Task: estimate the DFT-LDA result for Ni$_3$La$_2$Ge (P$\bar{6}$m2).
Answer: density of states within about 0.2 eV of the Fermi energy 0.648 states/eV per atom

Task: estimate the DFT (PBEsol) result for InGa$_2$Zr (P4/mmm).
Answer: density of states within about 0.2 eV of the Fermi energy 0.469 states/eV per atom, Drude ħω_p (rms average over x, y and z) 6.741 eV, free-carrier plasma energy in the ab plane 6.824 eV, Drude plasma energy ħω_p along the c axis 6.572 eV, orientationally averaged ρλ figure of merit 10.01 10⁻¹⁶ Ω m² and ab-plane ρ × λ 9.668 10⁻¹⁶ Ω m²

Q: What does DFT (PBEsol) give for TaZrCo$_4$Si$_4$ (Cmmm) (+1.6% biaxial strain in (001), no Poisson relaxation)?
A: The density of states within about 0.2 eV of the Fermi energy is 0.486 states/eV per atom, the strain energy is 10.36 meV/atom and the ⟨σ$_∥$⟩ (tension positive) is 7.817 GPa.

Task: estimate the DFT (PBEsol) result for Fe$_2$CrCSn (P4/mmm) (-1.5% uniaxial deformation along [001]).
Answer: density of states within about 0.2 eV of the Fermi energy 0.883 states/eV per atom, degree of spin polarisation around E$_F$ -7.85 %, largest local spin magnetic moment μ$_{spin}$ 1.036 μB, strain energy 3.437 meV/atom and uniaxial stress σ (positive in tension) -6.606 GPa

Q: What does MS0 give for Ru$_2$Ir (I4/mmm) (lattice fixed to that of IrPt$_2$)?
A: The density of states within about 0.2 eV of the Fermi energy is 0.981 states/eV per atom and the average Fermi velocity is 5.709 10⁵ m/s.

Q: What does SCAN give for GaZn$_2$Ti (P4/mmm) (lattice fixed to that of VZn$_2$Ga)?
A: The density of states within about 0.2 eV of the Fermi energy is 0.322 states/eV per atom and the average Fermi velocity is 5.875 10⁵ m/s.

Q: What does r2SCAN meta-GGA give for Al$_2$AgRu$_3$Ti$_2$ (I$\bar{4}$m2)?
A: The density of states within about 0.2 eV of the Fermi energy is 0.369 states/eV per atom.

Task: estimate the DFT-LDA result for SnGe$_3$ (P$\bar{4}$m2) (ε$_{biax}$ = +1% in the (001) plane).
Answer: density of states within about 0.2 eV of the Fermi energy 0.073 states/eV per atom, strain energy 1.646 meV/atom and ⟨σ$_∥$⟩ (tension positive) 0.972 GPa

Task: estimate the OFR2 result for Al$_3$GaNi$_4$ (P4/mmm).
Answer: density of states within about 0.2 eV of the Fermi energy 0.437 states/eV per atom

Q: What does MS-B86bl give for GaBiS2 (P2/c) (on the lattice of AlBiS2)?
A: The density of states within about 0.2 eV of the Fermi energy is 0.121 states/eV per atom.

Task: estimate the HSE06 hybrid DFT result for In$_2$RhY (Cmcm) (remark: doubtful).
Answer: density of states within about 0.2 eV of the Fermi energy 0.450 states/eV per atom

Task: estimate the r2SCAN meta-GGA result for Ru$_5$TiSi$_4$ (P4/mmm).
Answer: density of states within about 0.2 eV of the Fermi energy 0.221 states/eV per atom